Computed values

Task: estimate the r²SCAN+D3(BJ)-ATM result for a substitutional Se impurity at the I site (SeI) (site 1 of 2) in CsRb2YI6 [R3] (1 out of 18) (remark: doubtful: it includes the strain energy of another functional's geometry).
Answer: substitution energy 2.01 eV

Task: estimate the r2SCAN result for a substitutional P impurity at the Si site (PSi) in Ge5Si [P31m] (1 out of 6) (remark: doubtful).
Answer: substitution energy 0.40 eV

Task: estimate the MACE-MPA-0 (machine-learned potential) result for a substitutional Mo impurity at the Cr site (MoCr) in ordered Hf0.5Zr0.5Cr2 [F-43m] (1 out of 16).
Answer: substitution energy -0.12 eV

Task: estimate the r²SCAN+rVV10 result for a substitutional Mn impurity at the Sc site (MnSc) in Ra2ScCuO4 [P4/mmm] (1 out of 4).
Answer: substitution energy 4.26 eV

Task: estimate the r2SCAN result for a substitutional Nb impurity at the W site (NbW) in Sr2CaWN4 [Pmn21] (1 out of 4) (remark: doubtful).
Answer: substitution energy 1.09 eV

Task: estimate the PET-OMat-S (machine-learned potential) result for a substitutional Si impurity at the Al site (SiAl) (14-fold site) in LaCr4Al8 [C2/m] (1 out of 16).
Answer: substitution energy -0.01 eV

Q: What does r2SCAN give for a substitutional Pd impurity at the Ni site (PdNi) in NiCo2Ge2 [P-6m2] (1 out of 6) (remark: not the ground state)?
A: The substitution energy is 0.80 eV.

Task: estimate the PBEsol result for a substitutional As impurity at the Se site (AsSe) (site 2 of 5) in ordered CdS0.375Se0.625 [P3m1] (1 out of 15).
Answer: substitution energy 2.04 eV

Task: estimate the r²SCAN+rVV10 result for a substitutional Au impurity at the Cd site (AuCd) (next to 1 S and 3 Te) in ordered Cd0.375Zn0.625S0.25Te0.75 [Cm] (1 out of 6) (remark: doubtful: it includes the strain energy of another functional's geometry).
Answer: substitution energy 1.58 eV

Q: What does GAM give for a substitutional Os impurity at the U site (OsU) in Ba2UZnO6 [Fm-3m] (1 out of 4) (remark: doubtful: it includes the strain energy of another functional's geometry)?
A: The substitution energy is 8.67 eV.

Q: What does r²SCAN+SOC give for a substitutional Sn impurity at the Si site (SnSi) (next to 10 Mo) in ordered W0.5Mo4.5Ge2Si [P1] (1 out of 4) (remark: doubtful: it includes the strain energy of another functional's geometry)?
A: The substitution energy is 1.87 eV.

Q: What does PET-OMat-S (machine-learned potential) give for a substitutional Rh impurity at the Co site (RhCo) in TiIrCo4 [F-43m] (1 out of 16)?
A: The substitution energy is 0.43 eV.

Q: What does vdW-DF3-opt2 give for a substitutional Bi impurity at the Sn site (BiSn) (site 2 of 5) in Sn5Ge8Si [Cm] (1 out of 15) (remark: doubtful)?
A: The substitution energy is 0.85 eV.

Q: What does PBEsol give for Ga substituting for Sn (site 1 of 3) in Ba2AgIn3Sn4 [C222] (1 in 12)?
A: The substitution energy is -0.15 eV.

Task: estimate the r2SCAN result for a substitutional P impurity at the As site (PAs) (5-fold site) in Ca2Ni3As4 [P4mm] (1 out of 16).
Answer: substitution energy -0.45 eV

Task: estimate the r2SCAN result for a substitutional Bi impurity at the Se site (BiSe) in PbSe2 [Pa-3] (1 out of 16).
Answer: substitution energy 0.93 eV

Q: What does SevenNet-0 (machine-learned potential) give for Au substituting for Pd in CaPdPtGe2 [I-4m2] (1 in 5)?
A: The substitution energy is 0.77 eV.

Q: What does PBEsol give for a substitutional Al impurity at the Ga site (AlGa) in Au2GaSn2 [Cmc21] (1 out of 6)?
A: The substitution energy is -0.15 eV.

Task: estimate the HSE06 result for a substitutional Ge impurity at the Si site (GeSi) in HfPtSi [Pnma] (1 out of 8).
Answer: substitution energy 0.54 eV

Q: What does r2SCAN give for Li substituting for Mg (next to 2 Ir, 5 La, 4 Mg and 1 Rh) in Mg4La2IrRh [Amm2] (1 in 12)?
A: The substitution energy is 0.45 eV.

Q: What does r2SCAN give for a substitutional Ta impurity at the Zr site (TaZr) (7-fold site) in Zr3CoSi3 [C2/m] (1 out of 18)?
A: The substitution energy is 1.14 eV.

Task: estimate the rVV10 result for Pt on a lattice site (PtS) (site 1 of 2) in S [P32] (1 out of 27).
Answer: substitution energy 0.76 eV

Task: estimate the HSE06 result for a substitutional Lu impurity at the Sr site (LuSr) in BaSr2S3 [Immm] (1 out of 10).
Answer: substitution energy 1.10 eV

Task: estimate the r2SCAN result for a substitutional vanadium impurity at the Hf site in La2Hf3O9 [I23] (1 out of 6) (remark: doubtful).
Answer: substitution energy 3.00 eV

Q: What does PBEsol give for a substitutional P impurity at the N site (PN) (site 3 of 8) in ordered Ga0.25Al0.75BN2 [Cm] (1 out of 16) (remark: doubtful: the cell isn't fully relaxed)?
A: The substitution energy is 7.11 eV.

Task: estimate the WC result for Ti substituting for Hf in HfNi2Si2 [P4/nmm] (1 in 8) (remark: doubtful: it includes the strain energy of another functional's geometry).
Answer: substitution energy 0.65 eV

Q: What does HSE06 give for a substitutional Ga impurity at the Zr site (GaZr) (6-fold site) in hexagonal ZrO [P-62m] (1 out of 18)?
A: The substitution energy is 3.97 eV.

Task: estimate the HSE06 result for a substitutional Pd impurity at the Pt site (Pd_Pt) (site 1 of 5) in VPt14Zn [P4/mmm] (1 out of 28) (remark: doubtful: it includes the strain energy of another functional's geometry).
Answer: substitution energy -0.29 eV

Q: What does r2SCAN give for a substitutional Zr impurity at the Ti site (ZrTi) in Ti3Zn3N [Fd-3m] (1 out of 12)?
A: The substitution energy is 0.13 eV.

Task: estimate the r2SCAN result for N substituting for O in Lu2O3 [R-3c] (1 in 18).
Answer: substitution energy 5.54 eV

Q: What does MACE-MPA-0 (machine-learned potential) give for a substitutional Ni impurity at the Nb site (NiNb) in NbAu2 [P6/mmm] (1 out of 9)?
A: The substitution energy is 1.67 eV.

Task: estimate the r2SCAN result for a substitutional S impurity at the O site (SO) in rutile IrO2 (1 out of 16).
Answer: substitution energy 2.17 eV